beta-Si3N4 (P6_3/m), Ta in an interstitial position, charge -2, spin 1/2, about C1 symmetry, nucleus: Si with 4 N at 1.71 to 1.75 Å, 3.46 Å from the atom with the most spin, mean of 2 alike; HSE06 (remark: a lower, rearranged state exists; the isotropic part lacks core polarization); smallest-magnitude principal value of the ²⁹Si hyperfine tensor: -9.17 MHz; intermediate-magnitude principal value of the ²⁹Si hyperfine tensor: -9.56 MHz; largest-magnitude principal component of A(²⁹Si): -10.7 MHz
Si-I, substitutional Ni, charge -1, spin 1/2, about Cs symmetry, nucleus: Si with 1 Ni at 2.23 Å and 3 Si at 2.31 to 2.40 Å, 2.23 Å from the atom with the most spin; HSE06 (remark: not the lowest state that a search found; the ground state is unsure; the isotropic part lacks core polarization); smallest-magnitude principal value of the ²⁹Si hyperfine tensor: 28.2 MHz; intermediate-magnitude principal value of the ²⁹Si hyperfine tensor: 28.4 MHz; largest-magnitude principal component of A(²⁹Si): 39.1 MHz
4H-SiC (P63mc), As on Si's site next to a vacancy of Si, 4H polytype, charge -2, spin 1/2, on the quasi-cubic site of Si and the quasi-cubic site of Si, about C1 symmetry, nucleus: Si with 4 C at 1.83 to 1.91 Å, 1.83 Å from the atom with the most spin; HSE06 (remark: the isotropic part lacks core polarization); smallest-magnitude principal value of the ²⁹Si hyperfine tensor: 31.1 MHz; intermediate-magnitude principal value of the ²⁹Si hyperfine tensor: 31.2 MHz; largest-magnitude principal component of A(²⁹Si): 33.3 MHz
low quartz (SiO2), P-As pair (P_Si–As_Si), charge +1, spin 1/2, about C1 symmetry, nucleus: Si with 4 O at 1.60 to 1.64 Å, 3.19 Å from the atom with the most spin; HSE06 (remark: this charge is never the stable one; the isotropic part lacks core polarization); smallest-magnitude principal value of the ²⁹Si hyperfine tensor: -22.7 MHz; intermediate-magnitude principal value of the ²⁹Si hyperfine tensor: -22.8 MHz; largest-magnitude principal component of A(²⁹Si): -28.4 MHz